Computed values

According to PBEsol, intermetallic Ir8PdPt [#83] has a theoretical energy gap of 0.00 eV. At the HISS level, intermetallic Zr2V3Mn [#166] shows a theoretical energy gap of 0.00 eV. According to HSE06, SiSn [#186] has a theoretical energy gap of 0.94 eV. At the PBEsol level, Cu2CdSiSe3Te [Cm] shows a theoretical energy gap of 0.30 eV. At the HSE06 level, the silver zinc oxide Ag2ZnO2 [#72] shows a theoretical energy gap of 1.66 eV. According to PBE0-1/3, In3Al2GaSb6 [P31m] has a theoretical energy gap of 1.93 eV. At the mTASK level, Au2HgSiS2Se2 [#42] shows a theoretical energy gap of 0.41 eV. According to vdW-DF-cx, Zr2SSe2Te [#156] has a theoretical energy gap of 0.00 eV. At the HSE06 level, RbAgGe2 [P4/mmm] shows a theoretical energy gap of 1.03 eV. At the HSE12 level, the indium gallium aluminum nitride InGa3Al2N6 [#25] shows a theoretical energy gap of 3.06 eV. According to HSE06, intermetallic Fe5Ga [#12] (+2.4% uniaxial strain along [010], other dimensions held) has a theoretical energy gap of 0.00 eV. At the LAK level, In2Al2PSb3 [#160] (-3% biaxial strain in the (0001) plane) shows a theoretical energy gap of 0.00 eV.